H2LiN [P4_2/ncm, no. 138] / SCAN (remark: doubtful: it includes the strain energy of another functional's geometry) / energy relative to the I-4 structure 29.10 meV/atom